r2SCAN+rVV10 predicts that MnTaTe4 (P2/m) has a net magnetic moment μ of 0.67 μB/atom. r²SCAN predicts that ScCoIn (Pnma) has a net magnetic moment μ of 0.00 μB/atom. r2SCAN+U predicts that NiMoO4·H2O (C2/c) has a net magnetic moment μ of 0.00 μB/atom. r²SCAN predicts that Bi2CuIrO6 (P2_1/c) has a net magnetic moment μ of 0.00 μB/atom. r²SCAN gives AgMnIn4S8 (R3m) a net magnetic moment μ of 0.29 μB/atom. r²SCAN gives BaFe2Si2 (I4/mmm) a net magnetic moment μ of 0.00 μB/atom. r²SCAN gives Ca8In2Ge (C2/m) a net magnetic moment μ of 0.16 μB/atom. r2SCAN+U predicts that Mg30NiVO32 (P4/mmm) has a net magnetic moment μ of 0.08 μB/atom. r²SCAN predicts that Y3MnGa3Ge2 (P-62m) has a net magnetic moment μ of 0.00 μB/atom. r²SCAN predicts that CuCrSe4 (P2_1/c) has a net magnetic moment μ of 0.00 μB/atom. r2SCAN+U gives LiBiCu2O4 (P4/nmm) a net magnetic moment μ of 0.00 μB/atom. r²SCAN gives Cu4MnTe4 (I-42m) a net magnetic moment μ of 0.40 μB/atom. r2SCAN+rVV10 predicts that Sr4SbS2 (Cmcm) has a net magnetic moment μ of 0.00 μB/atom. r²SCAN predicts that ZrCoNiIn (F-43m) has a net magnetic moment μ of 0.50 μB/atom. r²SCAN predicts that UZrN2 (R-3m) has a net magnetic moment μ of 0.53 μB/atom. r²SCAN predicts that Cr2Pt9Ga (P4/mmm) has a net magnetic moment μ of 0.50 μB/atom.